Calculated properties

Q: What does DFT-PBEsol give for TlAlZr<sub>2</sub>O<sub>6</sub> (space group #38)?
A: The density is 4.764 g/cm³, the average nearest-neighbor distance is 1.968 angstrom, the a-axis length is 7.327 angstrom, the b is 5.723 angstrom, the unit-cell parameter c is 8.475 angstrom and the average Al-site bond length (5 nearest neighbors) is 1.860 angstrom.

Task: estimate the DFT-PBEsol result for hexagonal MnFeP (space group #189).
Answer: magnetic moment per atom 1.34 Bohr magnetons per atom